First-principles data

BiMnSbTe4, two-dimensional (2D) nanosheet by LDA (VWN) -> max. atomic spin moment m_s 4.207 μ_B
AgNiMnO4 (Imma) by PBE+U -> max. atomic spin moment m_s 3.270 μ_B
CdNiCl4 (C2/m), +2.4% uniaxial strain along [010], other dimensions held by LDA+U -> max. atomic spin moment m_s 1.682 μ_B
Y11Fe4In9 intermetallic (Cmmm) by PBE -> max. atomic spin moment m_s 1.830 μ_B